DFT results

Compound & Case & Theory & Remark & Result \\
\hline
gaseous MoH2F2⁻ & anion of: difluorodihydridomolybdenum & ωB97M-V//ωB97X-D3(BJ) & a ground state's spin is unsure & ground-state multiplicity 4 \\
gaseous NiCl2(NCMe) & NCMe: acetonitrile & ωB97M-V//PBE0-D3(BJ) & - & spin multiplicity of the ground state 3 \\
gaseous SiH(NEt2)2⁺ & cation of: bis(diethylamido)hydridosilicon & ωB97M-V//ωB97X-D3(BJ) & - & ground-state multiplicity 1 \\
gaseous Al(C2H4)(C2H5)2 & - & ωB97M-V//ωB97X-D3(BJ) & - & ground-state multiplicity 2 \\
gaseous Ir(hfac)(CO)2⁺ & cation of: dicarbonyl(hexafluoroacetylacetonato)iridium & ωB97M-V//ωB97X-D3(BJ) & - & ground-state multiplicity 2 \\
gaseous Cr(OAc)3 & - & ωB97M-V//PBE0-D3(BJ) & - & spin multiplicity of the ground state 4 \\
gaseous Co(PF3)3⁻ & anion of: tris(trifluorophosphine)cobalt & ωB97M-V//ωB97X-D3(BJ) & - & ground-state multiplicity 1 \\
gaseous P(NMe2)2⁻ & anion of: bis(dimethylamido)phosphorus & ωB97M-V//ωB97X-D3(BJ) & - & ground-state multiplicity 1 \\
gaseous CdH & - & ωB97M-V//PBE0-D3(BJ) & - & spin multiplicity of the ground state 2 \\
gaseous SiF2(OSiMe3)⁺ & rearranged, cation of: difluoro(trimethylsiloxo)silicon & ωB97M-V//ωB97X-D3(BJ) & - & ground-state multiplicity 1 \\
gaseous Mo(acac)3 & acac: acetylacetonato & ωB97M-V//PBE0-D3(BJ) & - & spin multiplicity of the ground state 4 \\
gaseous IF4⁺ & cation of: iodine tetrafluoride & ωB97M-V//ωB97X-D3(BJ) & - & ground-state multiplicity 1 \\